Crystal & Space group & Case & Functional & Cell volume per atom [A^3/atom] \\
\hline
PtCo2Ge2 & P4/mbm & - & r2SCAN & 12.8 \\
cubic Fe1 In1 Nb1 Ru1 & F4̄3m, No. 216 & under biaxial strain of +1.5% in the (001) plane & vdW-DF & 16.4 \\
orthorhombic Pb3 Si3 Sn2 & Amm2, No. 38 & under biaxial strain of -0.75% in the (001) plane & PBEsol & 30.7 \\
rhombohedral Ga1 In7 P5 Sb3 & R3m, No. 160 & - & r2SCAN & 28.4 \\